{"formula": "monoclinic ZrO2", "case": "Si-Ti pair (SiZr–TiZr), charge +1, spin 1/2, about C1 symmetry, nucleus: O with 3 Zr at 2.12 to 2.24 Å and 1 O at 2.14 Å, with the most spin", "xc": "DD-PBE0 on HSE06 geometries", "remark": "a lower, rearranged state exists", "isotropic ¹⁷O hyperfine constant A_iso [MHz]": -75.4, "anisotropic ¹⁷O hyperfine coupling constant b (A∥ = a + 2b) [MHz]": -87.8, "oxygen-17 quadrupole coupling constant (QCC) [MHz]": -8.08, "Voronoi atomic spin population ρ [electrons]": 0.548}
{"formula": "o-HfO2", "sg": "Pca2_1, #29", "case": "Si-Ti pair (SiHf–TiHf), charge -3, spin 3/2, about C1 symmetry, nucleus: O with 1 Si at 1.70 Å and 2 Hf at 2.09 to 2.23 Å, 3.18 Å from the atom with the most spin", "xc": "DD-PBE0 on HSE06 geometries", "remark": "a state with opposed spins is lower; the ground state is unsure; the electron may be partly the host's own", "isotropic ¹⁷O hyperfine constant A_iso [MHz]": -15.2, "anisotropic ¹⁷O hyperfine coupling constant b (A∥ = a + 2b) [MHz]": -2.13, "Voronoi atomic spin population ρ [electrons]": 0.046}
{"formula": "o-phase Hf0.5Zr0.5O2 MIM stack with TiN(111) as both electrodes", "case": "Zr atom (bonded to 4 O at 2.08 to 2.23 Å, 1 H at 2.17 Å and 1 Ti at 3.06 Å; bonded to the added H; 2.8 Å into the orthorhombic Hf0.5Zr0.5O2 from the electrode's outer plane that the polarization points towards) at interstitial H (1.8 Å into the orthorhombic Hf0.5Zr0.5O2 from the electrode's outer plane that the polarization points towards) in a stack", "xc": "LAK ΔSCF on r²SCAN geometries", "remark": "atoms' shifts narrowly missed their lab check; one small model of the interface; the stack's own moments are left out; without the defect, a final state screened by an electron from the metal, up to 1 eV under the poorly screened one; a final state screened by an electron from the metal, up to 1 eV under the poorly screened one", "defect-induced shift in the Zr 3d binding energy of the same atom [eV]": 0.08}
{"formula": "3C-SiC", "case": "Mn interstitial defect (Mn_i), q = +1, without phonon-carrier scattering", "xc": "r²SCAN + T-matrix and Boltzmann transport", "remark": "this method missed its lab check on dopants that give free carriers; the defect's scattering is probably a little low; may not be converged in the phonon mesh", "concentration of defects at which the phonon thermal conductivity at 300 K falls by 10% [per cm³]": 7.1e+18, "concentration of defects at which the phonon thermal conductivity at 300 K falls by 50% [per cm³]": 1.1e+20}
{"formula": "AlN", "case": "B-B pair (BAl–BAl), charge -1, spin 1/2, about C1 symmetry, nucleus: Al with 4 N at 1.89 to 1.94 Å, 2.47 Å from the atom with the most spin", "xc": "HSE06 hybrid DFT", "remark": "this charge is never the stable one", "²⁷Al nuclear quadrupole coupling constant (NQCC) [MHz]": -2.06, "quadrupole asymmetry parameter": 0.44, "Voronoi atomic spin population ρ [electrons]": 0.072, "s-projected spin magnetization within the atom's PAW sphere [electrons]": -0.001, "spin-up minus spin-down p occupation in the atom's PAW sphere [electrons]": 0.011, "integrated d spin density inside the atomic PAW sphere [electrons]": 0.015}
{"formula": "InGaZnO4", "sg": "P2/m, #10", "case": "Al-O pair (Al_Ga–O_i), ordered cations, spin moment of 1 μB in the -1 charge state and 0 μB in the -2 charge state, with the -2 state in a metastable geometry", "xc": "HISS + one-dimensional multiphonon theory with HSE06 coupling", "remark": "one charge is never the lowest (negative U); the pair isn't bound at some charges; one vibration describes it poorly; from an extrapolated curve; other routes probably dominate; such values missed their lab check badly, and real capture can be far faster", "hole capture cross section by direct multiphonon emission at 300 K for the defect in charge state -2 [cm²]": 3.2e-20}
{"formula": "SiH3Cl* → SiH3* + Cl* step on Si-terminated TaSi2(10-12) at a N(CH3)2 precoverage of 3.9 nm⁻²", "case": "periodic surface cell of 1.53 square nanometres", "xc": "r²SCAN+rVV10//rev-vdW-DF2", "remark": "the same calculation in rev-vdW-DF2 missed its lab check on clean surfaces' barriers; the surface itself rearranges; the layer rearranges into a higher form than its reference, and a lower one may exist", "activation barrier for the back reaction starting from separately adsorbed products [eV]": 1.67}
{"formula": "θ-Al2O3", "sg": "C2/m, #12", "case": "La_i diffusion, path: the lowest for long-range travel along one line, charge +3", "xc": "DFT (PBEsol)", "remark": "a rival form or path lies close; not checked against measurements", "migration volume (positive if pressure raises the barrier) [Å^3]": 7.2, "rate of change of the diffusion barrier with equibiaxial tensile strain in the (001) plane [meV/%]": -106, "slope of the hopping barrier versus tensile strain for uniaxial loading along [100] [meV/%]": -166}
{"formula": "Rh3 cluster on a (101)-oriented α-cristobalite SiO2 substrate with NH2 at an areal density of 4.9 nm⁻²", "case": "adsorption only, no surface reaction", "xc": "r²SCAN+rVV10", "remark": "this method missed its lab check; may include a change of the surface itself; rests on an intact structure that is metastable against reacting with the surface; the surface is metastable, as it has a lower form", "E_upright/heaped − E_flat [eV]": -0.23}
{"formula": "a-In–Ga–Zn–O with cation ratio In:Ga:Zn = 2:3:1", "case": "O atom (bonded to 2 In and 1 Ga; 2.67 Å from the defect) at interstitial H (charge -1; as a hydroxyl; nearest metals Ga at 2.5 Å, In at 2.6 Å, In at 2.7 Å, In at 3.0 Å and In at 3.2 Å)", "xc": "HSE06 on r²SCAN geometries", "remark": "such values missed their lab check; a learned potential made the glass; it may ionize in a larger cell; metals trap two of the electrons, and in HSE06 such forms are almost never as stable as charge +1", "¹⁷O NMR quadrupolar coupling parameter C_Q [MHz]": 4.87}
{"formula": "GaSb", "sg": "F-43m, #216", "case": "lattice Ga atom given an initial recoil energy, 144-atom cell, T = 0 K, struck atom bound to 4 Sb atoms, initial momentum tilted about 3° from [-1-1-1] and 68° from the direction of a bonding partner, Sb atom 4.5 Å forward along the recoil axis at a lateral offset of 2.3 Å", "xc": "r²SCAN molecular dynamics", "remark": "not checked against measurements", "E_stored (relaxed defects, E_PKA = 6.31 eV) [eV]": 4.08, "E_stored (relaxed defects, E_PKA = 6.91 eV) [eV]": 4.07}
{"formula": "initially bare MgO(100), then modified (O replaced by 2 F: 11.4 per nm²)", "case": "recoil ejection of O from the surface, kick along the outward normal to the O atom, which has 4 O-Mg bonds to the surface and lies 2.09 Å below the highest atom, 1.41 nm² cell at 0 K", "xc": "r²SCAN molecular dynamics", "remark": "not checked against measurements; it probably has to squeeze past another atom; from the kinematics of one elastic head-on hit from behind, so not a sputtering threshold", "minimum He ion energy needed to transfer the threshold recoil energy [eV]": 21.3, "minimum Ne ion energy needed to transfer the threshold recoil energy [eV]": 13.8, "minimum Ar ion energy needed to transfer the threshold recoil energy [eV]": 16.7, "minimum Kr ion energy needed to transfer the threshold recoil energy [eV]": 25.3, "minimum Xe ion energy needed to transfer the threshold recoil energy [eV]": 35.2, "minimum electron kinetic energy needed to reach the recoil threshold [keV]": 91.1}
{"formula": "a-In–Ga–Zn–O with cation ratio In:Ga:Zn = 1:3:2", "case": "In atom (with a share of the trapped electrons; neighbours O at 2.16, 2.25, 2.27 and 2.28 Å; nearest metal Zn at 2.72 Å; 1.8 Å from the defect) at an O vacancy (charge 0; the missing O was bonded to 2 In and 2 Zn; nearest metals Zn at 1.4 Å, In at 1.8 Å, Zn at 2.3 Å, In at 3.1 Å and Zn at 3.2 Å)", "xc": "r2SCAN meta-GGA", "remark": "a learned potential made the glass", "ns(defect) − ns(no defect) within the same atom's sphere": 0.14}
{"formula": "amorphous ternary oxide containing indium and gallium in a mole ratio of 1 to 2", "case": "O atom (bonded to 3 In and 1 Ga; 3.49 Å from the defect) at interstitial H (charge +1; as a hydroxyl; nearest metals Ga at 2.4 Å, In at 2.6 Å, In at 2.7 Å, In at 2.9 Å and Ga at 3.1 Å)", "xc": "LAK on r²SCAN geometries", "remark": "such values missed their lab check; a learned potential made the glass", "¹⁷O NMR quadrupolar coupling parameter C_Q [MHz]": 1.31}
{"formula": "TiI4 adsorbed on Si-terminated C54-TiSi2(111) precovered with 17.6 H per nm²", "case": "1.36 nm² cell", "xc": "rev-vdW-DF2", "remark": "the surface itself rearranges; it may split as it lands; the layer has a lower arrangement that the search missed; the search may have missed a lower arrangement of the layer; may include a further rebuilding of the surface", "maximum Ti–I bond distance in the adsorbate [Å]": 2.58}
{"formula": "third transition state in the aqueous cleavage of the Si-O bond of Si(OSiH3)2(OH)-OH (a cluster model of SiO2) by two HF", "case": "3 further explicit waters, etchant at 1 mol/L, its parts already together, associative path; at this point: Si-O breaks", "xc": "B3LYP-D4/C-PCM", "distance between the central Si and the leaving O [Å]": 2.296, "magnitude of the unstable-mode frequency [1/cm]": 149}
{"formula": "HBr/hexagonal La2O3(0001) at 11.6 HBr nm⁻², from the clean surface", "case": "in-plane supercell area: 1.20 nm2", "xc": "rev-vdW-DF2//r²SCAN+rVV10", "remark": "a rebuilt layer, which a real surface needn't reach", "change in vacuum level on surface modification, aligned to the potential in the slab interior [eV]": 1.89}
{"formula": "gaseous PtH", "case": "name: platinum monohydride", "xc": "binary-encounter-Bethe (BEB) theory on G0W0 levels//ωB97X-D3(BJ)", "remark": "not checked against measurements", "total electron-impact ionization cross section at 10 eV [Å²]": 0.286, "total electron-impact ionization cross section at 12 eV [Å²]": 1.26, "total electron-impact ionization cross section at 15 eV [Å²]": 2.71, "total electron-impact ionization cross section at 20 eV [Å²]": 4.66, "total electron-impact ionization cross section at 30 eV [Å²]": 6.87, "total electron-impact ionization cross section at 50 eV [Å²]": 8.34}
{"formula": "bare Pt(111)", "case": "reaction OH* → O* + H* (ligand's decomposition on a metal; following H2O → OH* + H), 1.07 nm² cell", "xc": "rev-vdW-DF2//r²SCAN+rVV10", "remark": "not checked against measurements; its electronic state is in doubt", "ΔE_rxn [eV]": 0.29, "energy of reaction to the product, lowest-energy site found [eV]": 0.03}
{"formula": "β-Si3N4(0001) surface with 6.0 NH2 groups and 6.0 NH groups per nm²", "case": "etch step (*N)2(*NH)Si(CF3) + HF(g) + H2O(g) → (*N)2SiF(CF3) + *NH2 + H2O(g) (HF breaking the Si-N back bond (to *NH), with H2O as the proton's relay), lateral cell size: 1.50 nm²", "xc": "r²SCAN+rVV10", "remark": "not checked against measurements; a proton is already shared or passed in the adsorbed state", "energy change on co-adsorbing the two unreacted molecules (negative means bound) [eV]": -1.48}
{"formula": "amorphous ternary oxide containing gallium and zinc in a mole ratio of 2 to 1", "case": "Ga atom (bonded to 4 O; 1.95 Å from the defect) at an O vacancy (charge +2; the missing O was bonded to 2 Ga and 1 Zn; nearest metals Ga at 2.0 Å, Ga at 2.4 Å, Zn at 2.9 Å, Ga at 3.0 Å and Zn at 3.7 Å)", "xc": "r2SCAN meta-GGA", "remark": "not checked against measurements; a learned potential made the glass; includes a lasting rearrangement of the glass; without the cell's charged background, about 0.2 eV higher per unit of positive charge; with the core hole its sign may differ", "initial-state Ga 1s binding energy relative to the average for gallium in the defect-free film [eV]": 0.61, "initial-state ΔBE(Ga 1s) vs. the same atom without the defect [eV]": 0.38}
{"formula": "elementary step RuCl4(ads) → RuCl3(ads) + Cl(ads) on CsCl-structured RuSi(110) terminated by both Ru and Si, at CH3 precoverage of 7.2 nm⁻²", "case": "periodic surface cell of 0.97 square nanometres", "xc": "harmonic transition-state theory on r²SCAN+rVV10//rev-vdW-DF2", "remark": "the same calculation in rev-vdW-DF2 missed its lab check on clean surfaces' barriers; the surface itself rearranges; the layer rearranges into a higher form than its reference, and a lower one may exist; the saddle has no imaginary mode on a rigid slab; may be too fast, as any rise to the separated fragments isn't counted; may be bound too weakly, as this method favours another spin", "base-10 logarithm of the forward reaction rate constant in s⁻¹ at 200 °C": 3.0, "base-10 logarithm of the forward reaction rate constant in s⁻¹ at 300 °C": 4.6, "base-10 logarithm of the forward reaction rate constant in s⁻¹ at 400 °C": 5.8}
{"formula": "Ru2Al3", "sg": "I4/mmm, #139", "case": "vacancy-assisted Ir migration, replacing aluminum, with an aluminum-site vacancy as its partner", "xc": "r2SCAN meta-GGA", "remark": "this method missed its lab check; an upper bound", "Q at fixed vacancy concentration [eV]": 0.65}
{"formula": "second intermediate in the aqueous cleavage of the Ge-O bond of Ge(OH)3-OSiH3 (a cluster model of SiGe's oxide) by H3PO4", "case": "4 further explicit waters, etchant at 1 mol/L, associative path; at this point: adduct", "xc": "B3LYP-D4/C-PCM", "distance between the central Ge and the leaving O [Å]": 2.193}
{"formula": "Zn adatom on Ru(0001)", "xc": "r²SCAN+rVV10", "remark": "this method missed its lab check on barriers; the program warned about an electronic state", "hopping barrier along the easiest diffusion direction [eV]": 0.100}
{"formula": "clean GaAs(111)B-2×2", "case": "reaction H2S(g) → SH* + H* (dissociative adsorption) at two atoms of one trimer (bare As and bare As), 1.66 nm² cell", "xc": "r²SCAN+rVV10", "remark": "not checked against measurements; other bonds change too", "reaction energy relative to the separated reactants [eV]": 1.26}
{"formula": "H–Ge(111) (one Ge–H bond per surface Ge)", "case": "band of the umbrella of CH3 bonded to N (mixed with the antisymmetric deformation of CH3 bonded to N; 6 modes per cell) at the reacting site after the step Ge-H* + Hf(NMe2)4 → Ge-Hf(NMe2)3* + HNMe2, slab model with a cell area of 1.2 nm²", "xc": "r²SCAN+rVV10", "remark": "the product may have lower forms", "harmonic wave number of the lowest-energy mode in the band [1/cm]": 1419, "harmonic wavenumber of the highest mode in the band [1/cm]": 1457}
{"formula": "Ge- and Sn-codoped o-ZrO2 (Pca2₁), Ge at 3.12% and Sn at 3.12% of the cation sublattice", "case": "fully relaxed Zr30GeSnO64 supercell, one special quasi-random structure", "xc": "HSE06 hybrid DFT", "remark": "not checked against measurements", "BH [GPa]": 180, "Hill-averaged shear modulus [GPa]": 95}
{"formula": "near-interface hydrogen interstitial in SiO2/4H-SiC(11-20)", "case": "2.2 Å inside a-SiO2 from interface 1, O coordination number 1 (q = +1) and 1 (q = -1)", "xc": "HSE06 hybrid DFT", "remark": "one site in one model; a metastable level; the defect moves or rebonds away from this site; the H stays a proton, with its electrons on the stack's own atoms; its depth differs with its charge; this method missed its lab check", "(0/-1) charge transition level above the VBM of 4H-SiC [eV]": 2.05, "0/-1 ionization level below the CBM of 4H-SiC [eV]": 1.09, "thermodynamic transition level ε(0/-1) relative to the valence band maximum of amorphous SiO2 [eV]": 4.41, "(0/-1) charge transition level below the CBM of amorphous SiO2 [eV]": 3.06}
{"formula": "cubic Y2O3", "case": "Si-vacancy pair (SiY–VO), charge 0, spin 1/2, on the Y site with 6 O at a mean 2.28 Å, about C1 symmetry, nucleus: O with 1 Si at 1.69 Å and 3 Y at 2.42 to 2.47 Å, 1.69 Å from the atom with the most spin", "xc": "HSE06 hybrid DFT", "remark": "this charge is never the stable one", "oxygen-17 hyperfine interaction tensor eigenvalue closest to zero [MHz]": 2.21, "¹⁷O principal hyperfine coupling constant (middle by magnitude) [MHz]": 2.42, "oxygen-17 hyperfine interaction tensor eigenvalue farthest from zero [MHz]": -19.5, "core spin-polarisation contribution to A_iso(¹⁷O) [MHz]": 5.52}
{"formula": "grain boundary diffusion of Si in bcc W along the Σ5(210)[001] symmetric tilt boundary", "xc": "r2SCAN meta-GGA", "remark": "this method missed its lab check", "migration energy of the Si interstitial or interstitialcy along [1-20] [eV]": 2.55}
{"formula": "Nb2O5 glass", "case": "reaction Nb-O + H2S → Nb-SH + H-O of one molecule with one Nb-O bond, minimum over the sampled bonds of this type", "xc": "r²SCAN on r²SCAN+rVV10 geometries", "remark": "barely checked against measurements; a learned potential made the glass; probably about 0.2 eV too low, to judge by coupled cluster on molecules; the search is unsure in glasses with a metal; the molecule may have easier ways to react; the attacked bond doesn't fully break; a higher saddle may lie on the way", "reaction barrier measured from the free molecule and the empty glass [eV]": 0.36}